First-principles data

BGeNdO$_{5}$ [P2$_{1}$/c] was studied in DFT-r2SCAN, where its n(B 2p) per atom summed over filled states equals 1.0, its normalized first moment of the occupied B 2p projected density of states about the VBM equals -4.83 eV, its n(O 2p) per atom summed over filled states equals 4.9 and its normalized first moment of the occupied O 2p projected density of states about the VBM equals -2.59 eV.

Within DFT-r2SCAN, FeLa$_{2}$N$_{2}$ [I4/mmm] is found to have an interband ε$_{2}$ at 3 eV of 6.9 and an interband ε$_{2}$ at 5 eV of 6.5.

Within r2SCAN+rVV10, La4As3 [I-43d] is found to have a modulus of rigidity of 33.9 GPa, a Young's modulus of elasticity of 87.4 GPa, a Poisson ratio (ν) of 0.29, a mass per unit volume of 6.70 g/cc, a modulus of hydrostatic compression of 68.4 GPa and an elastic anisotropy (universal index) of 0.21.

Within r2SCAN+rVV10, Sr3SnBr8 [C222] is found to have a m$_{e}$* of 1.30 m_0.

CuO$_{7}$SrV$_{2}$ [Pnma] was studied in r2SCAN+U, where its magnetic moment equals 0.09 μ_B/atom.

LuNi$_{7}$O$_{12}$ [Im$\bar{3}$] was studied in r2SCAN+U, where its interband ε$_{2}$ at 3 eV equals 5.5 and its interband ε$_{2}$ at 5 eV equals 5.6.

Within DFT-r2SCAN, Au$_{2}$Si$_{2}$Tb [I4/mmm] is found to have a Tb-5d N(E$_{F}$) per eV per Tb atom of 0.38, an Au-5d N(E$_{F}$) per eV per Au atom of 0.075 and a Si-3p N(E$_{F}$) per eV per Si atom of 0.21.

BaNbO$_{8}$P$_{2}$ [C2/m] was studied in DFT-r2SCAN, where its bulk modulus equals 64 GPa.